Simulation summary

Compound	Space group	Theory	Remark	Formation energy from the elements [eV atom⁻¹]
AcLu3O6	Cm	optB88-vdW	doubtful: it includes the strain energy of another functional's geometry	-3.73
RbAg2H2F	I4/mmm	DFT-HSE06	-	-0.46